Computed values

* Si(100)-(2×1):F with one F on each dimer atom, etch step (*Ge)2(*SiF)SiF + HF(g) → (*Ge)2SiF2 + *SiHF (HF breaking the Si-Si dimer bond; Ge in place of two of the site's Si neighbours), 1.18 nm² surface cell: transition-state theory on RPBE//r2SCAN+rVV10 (remark: r2SCAN+rVV10 missed its lab check on barriers) log10 of the rate of crossing the barrier in s⁻¹ (from the gas at 1 Torr, per free site, 25 °C) -22.0, log10 of the rate of crossing the barrier in s⁻¹ (from the gas at 1 Torr, per free site, 250 °C) -11.2, log10 of the rate of crossing the barrier in s⁻¹ (from the gas at 1 Torr, per free site, 600 °C) -5.3
* Ga–As bond cleavage in Ga(OH)₂(H₂O)-AsH₂ (a cluster model of GaAs) by HCl in aqueous solution, direct reaction with 1 M pre-associated etchant without forming an adduct, 3 extra explicit solvent waters: LC-ωPBE-D3(BJ)/SMD//B3LYP-D4 (remark: this method missed its lab check; the change with temperature is unreliable; a lower path may exist; the metal has fewer neighbors than in many solids, so may react far more easily than its film; the metal may hold too few waters; ωB97M-V's barriers on metals are below measured ones) log10 of the Eyring rate per bond in s⁻¹ (80 °C, 1 mol/L of preassociated etchant) 1.0
* wurtzite ZnO with S on 2.08% of the anion sites, stress-free, Zn48O47S cell, single domain: hybrid DFT (HSE06) (remark: not checked against measurements) elastic constant C11 209 GPa, elastic constant C12 119 GPa, elastic constant C13 103 GPa, elastic constant C33 217 GPa, elastic constant C44 42 GPa
* amorphous HfO₂ film surface with an areal OH density of 6.7/nm², (cyclopentadienyl)tris(dimethylamido)hafnium adsorbed on a full inhibitor layer of isopropanol (bound by iPrOH + OH* → C3H7O* + H2O; 5.0 per nm²), less one molecule per cell,, 1.19 nm² supercell: ωB97M-V//r2SCAN+rVV10 (remark: not checked against measurements; one patch of a glass that a learned potential made) molecular adsorption energy (negative if bound) -0.81 eV
* RhSi (rhodium silicide) (space group No. 198), silicon-site chlorine: r2SCAN + defect scattering theory (remark: not checked against measurements; only the initial slope, as a whole at.% may add far less; may not be converged with the cell's size) residual resistivity in the dilute limit 204 μΩ cm per at.%
* Br at the P site of monolayer black phosphorus (free-standing): r2SCAN+rVV10 most stable charge with Fermi level in mid gap 0.00 e
* Al(CH3CH(CH2)CH3)2Cp adsorbed on Al/Rh-terminated RhAl(110): rev-vdW-DF2 (remark: some starts fell apart, so it may be short-lived) C-H bond length within the adsorbate 1.14 Å
* m-phase ZrO₂ (P21/c) containing magnesium at 3.12% and tantalum at 6.25% of all cations, stress-free, Zr₂₉Ta₂MgO₆₄ SQS supercell, one configuration: hybrid DFT (HSE06) (remark: not checked against measurements) shortest edge of the pseudocubic cell 5.134 Å, middle edge of the pseudocubic cell 5.181 Å, longest edge of the pseudocubic cell 5.314 Å
* Si₃₂P₄O₇₄ model of phosphosilicate glass with one phosphorus atom per eight silicon atoms, reaction P-O + H2 → P-H + H-O of one molecule with one P-O bond, single site picked for low TS energy, d(P–O) = 1.55 Å, attacked P coordination 4 O, leaving O coordination 1 P + 1 Si, ∠P–O–Si = 147°: r2SCAN+rVV10 (remark: barely checked against measurements; the glass is a bond-switching model; probably about 0.2 eV too low, to judge by coupled cluster on molecules; the highest of 2 saddles; the H passes by way of another atom; a higher saddle may lie on the way) transition-state energy (relative to the free gas and the empty glass) 2.05 eV, activation barrier (from the molecule's lowest state beside the bond) 2.08 eV
* amorphous In₂O₃, In atom (bonded to 6 O; 3.48 Å from the defect) at an O vacancy holding one H (charge +1; as H on metal; the missing O was bonded to 3 In; nearest metals In at 2.1 Å, In at 2.3 Å, In at 3.1 Å, In at 3.7 Å and In at 3.9 Å): HSE06 on r2SCAN geometries (remark: such values missed their lab check, which had only other elements; a learned potential made the glass; includes a lasting rearrangement of the glass) quadrupole coupling C_Q of ¹¹⁵In -159 MHz
* gas-phase dissociative electron attachment e⁻ + SiMe2(NHMe) → SiMe2 + NHMe⁻: CCSD(T)//ωB97X-D3(BJ) (remark: not checked against measurements) thermochemical threshold energy at 0 K 2.71 eV
* elementary step CH₃C(O)CHCCH₂* → CH₃CCHCCH₂* + O* on the Si-terminated (011) surface of PtSi (axes b < a < c): optB88-vdW//rev-vdW-DF2 (remark: not checked against measurements; the surface itself rearranges) reaction energy (each species adsorbed separately) -0.20 eV
* hydroxylated anatase TiO₂(001) surface (4.7 terminal OH/nm²), O atom (in C9H21O6Ti; bonded to H and O; donating an H bond to O) of the adsorbed product of the step O-Ti(OiPr)3* + O3 → O-Ti(OiPr)2(OCMe2-OOOH)* (earlier: Ti(OiPr)4 binds at O-H and loses OiPr as iPrOH), surface coverage 0.78 nm⁻²: r2SCAN ΔSCF on r2SCAN+rVV10 geometries (remark: its lab check passed, but had no case like this; the real surface's full reconstruction is left out; the product may have lower forms; less sure, as electrons probably drifted into a level that the hole pulls down) core-level O 1s binding energy (from the vacuum level of the adsorbate-free surface, calibrated to one measured line) 539.10 eV, core-level O 1s binding-energy shift (relative to the substrate's own line) 3.45 eV, final-state (screening) part of the O 1s shift (relative to the substrate's own line) 1.97 eV
* cubic BAs (space group F-43m), interstitial H: r2SCAN with HSE06 band edges (remark: not checked against measurements) highest stable charge 1 e, lowest stable charge -1 e
* gas-phase dissociative electron attachment e⁻ + Ta(NEt)F3 → Ta(NEt)F2 + F⁻: r2SCAN-D4//ωB97X-D3(BJ) (remark: not checked against measurements) thermochemical threshold energy at 0 K 3.23 eV
* Cu(111) with Pt in a quarter of its top layer: r2SCAN+rVV10 (remark: the added element's arrangement is assumed) d-band centre of top-layer Cu relative to the Fermi level -2.50 eV, d-band centre of top-layer Pt relative to the Fermi level -2.68 eV
* Al₃Sc (scandium trialuminide) (space group No. 221), interstitial fluorine atom, ground-state configuration, F adjacent to 3 Al and 1 Sc, for HF reacting to give dissolved F and free H₂: DFT (r2SCAN) (remark: not checked against measurements) solution energy (without zero-point energy) 0.73 eV, solution energy (with zero-point energy) 0.66 eV
* CF2 adsorbed on amorphous InGaZnO4 with 6.9 OH per nm², coverage 0.86 per nm², intact: RPBE-D3//r2SCAN+rVV10 (remark: not checked against measurements; one small patch, and a learned potential made the glass; the surface is metastable, as it has a lower form; a bond of the surface opens) adsorption energy (negative if bound) -2.24 eV
* CH3CCH adsorbed on Ir(111): rev-vdW-DF2 (remark: this method missed its lab check) adsorption energy (negative if bound) -3.05 eV, formation energy (against CH4(g) and H2(g)) 1.79 eV
* aqueous-phase association [Ge(OH)₄] + C₂H₅NO₂ ⇌ [Ge(C₂H₄NO₂)(OH)₃(H₂O)], ligand, in any protonation state: glycinate: LC-ωPBE-D3(BJ)/SMD//B3LYP-D4 with no outer waters (remark: not checked against measurements, and ωB97M-V/SMD's mean absolute error on binding constants is 8.1 log units) log10 of the equilibrium constant at 25 °C -3.3
* one O atom in W(100) (substitutional site, top surface layer), off-site relaxation of O: rev-vdW-DF2 (remark: metastable, as the impurity lies lower away from the site) height of O above the clean surface's top atoms 0.00 Å, displacement of O from the lattice site 1.68 Å, distance from O to the nearest W 2.01 Å, Bader charge of O -1.08 e, largest displacement of a host atom 0.41 Å
* gas-phase reaction HfEt4 + H2S → HfEt3(SH) + C2H6: transition-state theory on ωB97M(2)//PBE0-D3(BJ) (remark: not checked against measurements; the barrier from the reactants' complex may be much higher) log10 of the rate per molecule in s⁻¹ under 100 Pa of the co-reactant (200 °C) 0.3, log10 of the rate per molecule in s⁻¹ under 100 Pa of the co-reactant (300 °C) 0.5, log10 of the rate per molecule in s⁻¹ under 100 Pa of the co-reactant (400 °C) 0.7
* amorphous Al2O3 with 7.2 OH per nm², reaction SiMe3Cl → SiC3H9* + Cl* (SiMe3Cl = chlorotrimethylsilane), 1.11 nm² cell: r2SCAN+rVV10 (remark: one patch of a glass that a learned potential made; the slab has a lower form) Bader charge of the reacting O atom at the transition state -1.44 e, Bader charge of the reacting Si atom at the transition state 2.93 e, Bader charge of the reacting Cl atom at the transition state -0.76 e
* gas-phase reaction e + Te(SH) → Te⁺ + SH + 2e: r2SCAN-D4//ωB97X-D3(BJ) (remark: not checked against measurements) thermochemical threshold energy at 0 K 11.39 eV
* wurtzite Al₀.₆₇Sc₀.₃₃N doped with 16.7% Y on the cation sites, film orientation (0001), -2% biaxial strain, Al₂₄Sc₁₆Y₈N₄₈ simulation cell, one quasi-random structure: DFT-LDA (remark: not checked against measurements) longitudinal sound speed along c at open circuit 7.72 km/s
* AlH₂Br adsorbed on the Al-terminated Al₃Ti(110) surface: rev-vdW-DF2 shortest bond from adsorbate Al to surface Al 2.63 Å, shortest bond from adsorbate Al to surface Ti 2.69 Å, shortest bond from adsorbate H to surface Al 1.75 Å, Al-Br bond length within the adsorbate 2.32 Å, Al-H bond length within the adsorbate 1.80 Å
* clean Si(001)-2×1, strained by +3.0% in its plane, reaction As (adatom) + Si (top layer) → As (top layer) + Si (adatom) (an adatom's exchange into the top layer), 2.51 nm² cell: rev-vdW-DF2//r2SCAN+rVV10 (remark: not checked against measurements; a bare dimer is flat rather than buckled in some state; a structure isn't fully relaxed; its electronic state is in doubt; on this stretched face a flat dimer may be lower) reaction energy -0.22 eV
* S replacing Al at the coincidence interface between Al₃Sc(111) and Ru(0001), Al-site substitution 1.5 Å from the interfacial plane, one impurity atom per 0.87 nm², supercell of 3:13 surface unit cells, 16.1° in-plane rotation, 2.7% and 2.7% strain applied to Ru: DFT (r2SCAN) (remark: not checked against measurements; an idealized interface, with no sites tried inside the Ru; the two sides sheared, so it depends on the coverage) segregation energy from a substitutional site in bulk Al3Sc (negative if bound) -1.03 eV
* Si₃N₄ layer on a Si(111) substrate, interface number 1: hybrid DFT (HSE06) (remark: one small model of the interface; this method missed its lab check) valence band offset (VBM of Si less that of amorphous Si3N4) 1.49 eV, conduction band offset (CBM of amorphous Si3N4 less that of Si) 1.82 eV
* flake-C10 adsorbed on Mo(321), flake-C10: two fused rings of six bare carbon atoms: RPBE//rev-vdW-DF2 (remark: the same calculation in rev-vdW-DF2 missed its lab check) formation energy (against CH4(g) and H2(g)) 16.38 eV
* PdAsS (space group No. 198), r2SCAN-optimized geometry: DFT (r2SCAN) ballistic conductance per area (across the (001) plane) 0.331 ×10¹⁵ S/m², ballistic conductance per area (across the (110) plane) 0.346 ×10¹⁵ S/m², ballistic conductance per area (across the (111) plane) 0.363 ×10¹⁵ S/m²
* alpha-tellurium dioxide (space group No. 92), oxygen-site fluorine, chemical potentials referenced to the elemental phases: hybrid DFT (HSE06) (remark: not checked against measurements) formation energy with Fermi level in mid gap -0.88 eV, most stable charge with Fermi level in mid gap 1 e, formation energy with Fermi level at valence band top (charge +1) -2.98 eV, formation energy with Fermi level at valence band top (charge -1) 2.65 eV